Computed values

At the r2SCAN+U+rVV10 level, a (11-1)-oriented surface of monoclinic Mn(H2PO4)2·2H2O in P21/c (H termination above a half-occupied layer of O, O, H, P, H, H2O, O, a half-occupied layer of O, H, H, O, O and O) shows a surface energy of 0.46 J/m².
According to DFT (r2SCAN), a (10-11)-oriented surface of NiAs-type aluminum arsenide in P63/mmc (a half-occupied layer of Al termination above As) has a surface energy of 0.45 J/m².
At the DFT (r2SCAN) level, a (11-20)-oriented surface of hexagonal In9Ir2Ba in P6/mmm (a half-occupied layer of In termination above 2 In and BaIr2In3) shows a surface energy of 0.86 J/m².
According to DFT (r2SCAN), a (100)-oriented surface of tetragonal Y2SiSe in I41/amd (Y2SiSe termination above Y2SiSe) has a surface energy of 0.74 J/m².
According to DFT (r2SCAN), a (100)-oriented surface of tetragonal Cr2As in P4/nmm (Cr2As termination above Cr2As) has a surface energy of 1.11 J/m².
At the DFT (r2SCAN) level, a (10-11)-oriented surface of α-alumina (O termination above Al, O and Al) shows a surface energy of 2.44 J/m². In the lab, Al2O3 (R-3c) shows a mean surface energy of 1 J/m² (from equilibrium with liquid nickel, sessile drop).
At the DFT (r2SCAN) level, a (001)-oriented surface of orthorhombic VHfP in Pnma (Hf termination above P) shows a surface energy of 2.45 J/m².
At the r2SCAN+rVV10 level, a (100)-oriented surface of monoclinic Ag2SiTe3 in P21/c (AgTe termination above Ag) shows a surface energy of 0.36 J/m².
At the DFT (r2SCAN) level, a (112)-oriented surface of tetragonal Ir3Co in I4/mmm (Ir3Co termination above Ir3Co) shows a surface energy of 2.40 J/m².
According to r2SCAN+rVV10, a (110)-oriented surface of orthorhombic ZnBa2As2 in Ibam (Ba termination above As) has a surface energy of 0.62 J/m².
According to DFT (r2SCAN), a (10-10)-oriented surface of trigonal Ga2Co3Fe in P-3m1 (FeCo2Ga termination above Co2Ga2) has a surface energy of 2.34 J/m².
At the r2SCAN+rVV10 level, the (10-10) surface of Pb2Bi2Te5 in P-3m1 (ending in half a plane of Pb2Te over BiTe2) shows a surface energy of 0.54 J/m².
At the r2SCAN+rVV10 level, the (010) surface of Cd(NH3)2B6O10N2H6 in Fdd2 (ending in H over N) shows a surface energy of 0.51 J/m².
At the r2SCAN+rVV10 level, a (130)-oriented surface of tetragonal ordered SnTe0.2Se0.8 in I4 (Sn5TeSe4 termination above Sn5TeSe4) shows a surface energy of 0.29 J/m².
At the DFT (r2SCAN) level, a (001)-oriented surface of orthorhombic CrAgF7 in Pnma (2 F (out of CrF2) termination above F, Cr (out of CrF2), F, 2 F, F, Ag, Ag, F, 2 F, F, CrF2, F, F and CrF2) shows a surface energy of 0.18 J/m².
According to DFT (r2SCAN), a (010)-oriented surface of orthorhombic ZnPtPdCa2 in Imm2 (Ca termination above PdPtZn) has a surface energy of 0.83 J/m².
According to DFT (r2SCAN), a (001)-oriented surface of orthorhombic ScY in Pmma (Y termination above Sc) has a surface energy of 1.15 J/m².
According to r2SCAN+rVV10, a (0001)-oriented surface of rhombohedral graphite (carbon) (C termination above C) has a surface energy of 0.21 J/m². In the lab, C (graphite, P63/mmc) shows a surface energy of 0.11 J/m² ((0001) face, basal plane, approximate).
According to DFT (r2SCAN), a (110)-oriented surface of orthorhombic Ga2PdTb in Cmcm (2 Ga termination above Pd) has a surface energy of 1.52 J/m².
According to DFT (r2SCAN), a (100)-oriented surface of orthorhombic MnYSe3 in Pnma (Se termination above Y) has a surface energy of 0.30 J/m².
According to r2SCAN+U, a (10-17)-oriented surface of rhombohedral NiLa2Ba2Te2O12 in R-3 (O termination above O, a half-occupied layer of Ni, BaLa, TeO, O and O) has a surface energy of 0.92 J/m².
According to r2SCAN+U, the (001) surface of LaMnTeO6 in C2/c (ending in half a plane of La over O) has a surface energy of 1.26 J/m².
At the r2SCAN+rVV10 level, a (001)-oriented surface of monoclinic SrGeS3 in C2/m (SrS3 termination above 2 Ge) shows a surface energy of 0.38 J/m².
According to DFT (r2SCAN), a (110)-oriented surface of cubic WTa in Fd-3m (WTa termination above WTa) has a surface energy of 3.01 J/m².